Simulation summary

Sn2PbCd3Se4Te2 (C2, no. 5) / HSE06 (remark: doubtful: the cell and its end members may not have kept one structure) / ΔH_mix relative to Pb2SnSe2Te (Immm) and Cd2SnSe2Te (Immm) 4.550 meV/atom